Calculated properties

Formula	Case	Functional	Remark	Core-level C 1s binding-energy shift (relative to C bonded to 3 H and Si in gaseous SiMe3(OMe), after adding the adsorbate-free surface's work function) [eV]
Ru(0001) surface with a 1/4 ML p(2×2) oxygen adlayer in hcp hollow sites	C atom (in a molecule with no bond to the surface; bonded to 3 H and Si; 3.2 Å above the adsorbate-free surface's top heavy atom; one of 2 alike) of intact adsorbed SiMe3(OMe), coverage 0.99 × 10¹⁴ cm⁻²	PBEsol ΔSCF on r2SCAN+rVV10 geometries	not checked against measurements; the hole is probably overscreened in this small cell	-0.08